Computed values

Within LAK on r²SCAN geometries, a Ga atom (bonded to 5 O; 3.57 Å from the defect) at interstitial H (charge -1; as H on metal; nearest metals Ga at 1.6 Å, Ga at 2.0 Å, Ga at 3.1 Å, Ga at 3.6 Å and Ga at 3.6 Å) in Ga₂O₃ in the amorphous phase (remark: such values missed their lab check; a learned potential made the glass; usually not the lowest form at this charge) is found to have a C_Q(⁷¹Ga) of 9.2 MHz.
A Ga atom (bonded to 5 O; 1.92 Å from the defect) at an O vacancy (charge +2; the missing O was bonded to 3 Ga; nearest metals Ga at 1.9 Å, Ga at 2.2 Å, Ga at 2.3 Å, Ga at 3.0 Å and Ga at 3.5 Å) in amorphous Ga-Zn-O with Ga:Zn = 5:1 was studied in HSE06 on r²SCAN geometries (remark: such values missed their lab check; a learned potential made the glass; the sign means little, as η is near 1), where its C_Q(⁷¹Ga) equals 15.6 MHz.
Within r²SCAN, a Ga atom (bonded to 4 O; 3.78 Å from the defect) at an O vacancy holding one H (charge -1; as H on metal; the missing O was bonded to 1 In and 2 Ga; nearest metals In at 1.8 Å, Ga at 2.0 Å, Ga at 2.2 Å, Ga at 3.3 Å and Ga at 3.5 Å) in amorphous In-Ga oxide (In:Ga = 1:5) (remark: such values missed their lab check; a learned potential made the glass; metals trap two of the electrons, and in HSE06 such forms are almost never as stable as charge +1) is found to have a C_Q(⁷¹Ga) of 22.5 MHz and a quadrupole asymmetry parameter η of 0.77.